Formula & Case & Functional & Remark & Result \\
\hline
elementary step IrH(PF$_3$)$_3$* + * → IrH(PF$_3$)$_2$* + PF$_3$* on Ir(111) & - & rev-vdW-DF2 & the saddle is mainly another motion than the bond's breaking & Ir-P bond length in the transition state (breaking bond) 2.43 Å; transition-state imaginary-mode wavenumber with immobile slab atoms, sign dropped 48 cm-1; net Bader charge on the adsorbate in the activated complex 0.01 e; ZPE correction to the forward barrier -0.01 eV \\
beta-Si$_3$N$_4$ & substitutional Sb on the Si site, M$_{tot}$ = 1 μ_B at q = -2, M$_{tot}$ = 0 μ_B at q = -3 & HSE06 & it has rearranged away from the named sites; one vibration describes it poorly; such barriers missed their lab check, and real ones can be far lower & classical electron trapping barrier from configuration-coordinate potential energy curves, defect charge -2 before capture 0.15 eV; Marcus barrier for electron capture in charge state -2 0.10 eV \\
gaseous TeMeCl & name: chloro(methyl)tellurium & binary-encounter-Bethe (BEB) theory on Hartree-Fock orbitals with an ωB97M-V threshold & not checked against measurements & electron collisional ionisation rate coefficient in a Maxwellian plasma with kT_e = 2 eV 6.3e-16 m³/s; electron collisional ionisation rate coefficient in a Maxwellian plasma with kT_e = 3 eV 4e-15 m³/s; electron collisional ionisation rate coefficient in a Maxwellian plasma with kT_e = 5 eV 2.1e-14 m³/s; electron collisional ionisation rate coefficient in a Maxwellian plasma with kT_e = 10 eV 9.3e-14 m³/s \\
AlN & substitutional As on the Al site, defect charge -2, As relaxes away from the ideal site & r2SCAN & - & minimum principal value of the onsite force-constant tensor Φ$_{ii}$ of the arsenic atom 12.6 eV/Å²; on-site force constant of As along the intermediate principal axis 13.6 eV/Å²; largest eigenvalue of the on-site force-constant matrix of As 14.6 eV/Å² \\
N on O's site in amorphous InGaZnO4 of low density (5.53 g/cm³) & at an O site originally bonded to Zn at 1.96 Å, In at 2.05 Å, In at 2.07 Å & HSE06 (relaxed in HSE06) & a learned potential made the glass; not checked against measurements, and a related check on crystals missed; the RPA puts such levels lower in energy; one site in one model; includes a lasting rearrangement of the glass & E$_{CBM}$ - E(+/-) 1.09 eV \\
electron-impact dissociative attachment of TiCl$_2$(NH$_3$) gas forming TiCl(NH$_3$) and Cl⁻ & - & CCSD(T)//ωB97X-D3(BJ) & not checked against measurements; a ground state's spin is unsure & thermodynamic energy threshold E$_{thr}$ at 0 K 1.83 eV \\
gaseous CH2FO & name: fluoromethoxy radical & ωB97M-V//ωB97X-D3(BJ) & - & O 2p weight in the excess-electron MO of the relaxed anion 75 %; H 1s weight in the excess-electron MO of the relaxed anion 20 %; root-mean-square radius of the excess electron's orbital at the optimized anion geometry 1.3 Å \\
bare Ru(0001) & reaction Ru(EtCp)(NC4H4) → Ru(EtCp)* + NC4H4* (Ru(EtCp)(NC4H4) = (ethylcyclopentadienyl)(pyrrolyl)ruthenium) at a full inhibitor layer of bis(dimethylamino)dimethylsilane (bound by SiMe2(NMe2)2 → SiC6H17N2* + ½ H2; 1.9 per nm²), 1.57 nm² cell, gas at 10 Pa & transition-state theory on r2SCAN+rVV10 & not checked against measurements; from a constrained structure, not a true saddle; the inhibitors move aside, over an unknown barrier; the top may be a constrained point on the way into the layer; with estimated vibrations & log10(r$_{net}$ / s⁻¹) per site at 150 °C, competing reactions neglected -11.9; log10(r$_{net}$ / s⁻¹) per site at 250 °C, competing reactions neglected -9.9; log10(r$_{net}$ / s⁻¹) per site at 350 °C, competing reactions neglected -8.5 \\